First-principles data

Task: estimate the r2SCAN meta-GGA result for andalusite-type Al₂GeO₅.
Answer: frequency of the most intense Raman mode 856 cm-1, % of total integrated Raman intensity in the dominant peak 25, scattering efficiency of the most intense Raman band 33 ×10⁻⁹ per cm per sr, summed Raman efficiency ΣS_i (all peaks) 140 ×10⁻⁹ per cm per sr and Tr(ε∞)/3 2.85

Q: What does r2SCAN meta-GGA give for KYSiS₄ (space group P2₁)?
A: The average phonon frequency of the K atoms is 92 cm-1, the average phonon frequency of the Y atoms is 137 cm-1, the average phonon frequency of the Si atoms is 403 cm-1 and the average phonon frequency of the S atoms is 241 cm-1.